{"compound": "GaAl5N6", "space_group": "P31m", "system": "(10-10)-oriented surface, thickness t = 14.1 Å", "method": "LDA", "calculated band gap E_g [eV]": 2.96}
{"compound": "Ga3P2As", "space_group": "I-4m2", "system": "neutral gallium vacancy (next to 4 P), 30-atom supercell, referenced to the pure elements", "method": "PBE", "remark": "doubtful: it includes the strain energy of another functional's geometry", "defect formation energy [eV]": 3.82}
{"compound": "Mg2Ni3P", "space_group": "R-3m", "system": "neutral phosphorus-on-magnesium antisite, 24-atom supercell, referenced to the pure elements", "method": "PBE", "defect formation energy [eV]": 0.92}
{"compound": "B1 yttrium(III) nitride", "system": "(110)-oriented surface, thickness t = 8.7 Å", "method": "SCAN", "electron affinity χ [eV]": 2.49}
{"compound": "BaPbMoWO8", "space_group": "I-4", "method": "PBEsol", "electron effective mass m* [m_0]": 2.02}
{"compound": "V2MoO8", "space_group": "Cm", "system": "freestanding sheet, 2 ML", "method": "r2SCAN+rVV10", "remark": "doubtful", "electron affinity χ [eV]": 7.80}
{"compound": "ordered MoSSe0.5Te0.5", "space_group": "P3m1", "system": "neutral molybdenum vacancy (next to 6 S), 24-atom supercell, referenced to the pure elements", "method": "PET-OMat-S+D3(BJ) (machine-learned potential)", "defect formation energy [eV]": 6.19}
{"compound": "Fe3Ni2", "space_group": "R-3m", "system": "(0001)-oriented surface, thickness t = 8.2 Å", "method": "PBEsol", "net magnetic moment μ [μB per atom]": 1.98}
{"compound": "ordered Si0.25Ge0.75", "space_group": "P-4m2", "method": "LDA", "volume per atom [Å³ per atom]": 21.6}
{"compound": "zincblende gallium mononitride", "space_group": "F-43m", "system": "(110)-oriented surface, thickness t = 9.6 Å", "method": "PBE", "ionization potential (IP) [eV]": 5.77, "lab value": "GaN (P63mc): ionisation energy 7.5 eV (p-type; sum of electron affinity and band gap)"}
{"compound": "PtPdNi2Si4", "space_group": "Pm", "method": "LDA", "remark": "doubtful: it includes the strain energy of another functional's geometry", "formation energy [eV atom⁻¹]": -0.64}
{"compound": "NiTi2", "space_group": "Fm-3m", "system": "(111)-oriented surface, thickness t = 6.8 Å", "method": "PBE", "density of states within about 0.2 eV of the Fermi energy [states/eV per atom]": 2.062}